low quartz (SiO<sub>2</sub>), substitutional S on the O site next to substitutional S on the O site (S<sub>O</sub>–S<sub>O</sub>), charge +1, spin 1/2, about C2 symmetry, nucleus: O with 2 Si at 1.61 to 1.62 Å, 3.38 Å from the atom with the most spin, mean of 2 alike by r2SCAN on HSE06 geometries -> electric quadrupole interaction constant eQV_zz/h of O-17 -5.13 MHz, net spin within the atom's Voronoi cell 0.007 electrons
ordered Hf<sub>0.5</sub>Zr<sub>0.5</sub>O<sub>2</sub> (Pc, #7), substitutional Zn on the Hf site (Zn<sub>Hf</sub>), polar orthorhombic phase, Hf and Zr in alternate (001) planes, charge -1, spin 1/2, about C1 symmetry, nucleus: O with 1 Hf at 2.00 Å, 1 Zr at 2.09 Å and 1 Zn at 2.16 Å, 2.68 Å from the atom with the most spin by r2SCAN on HSE06 geometries (remark: this charge is never the stable one; the sign means little, as η is near 1) -> electric quadrupole interaction constant eQV_zz/h of O-17 -1.25 MHz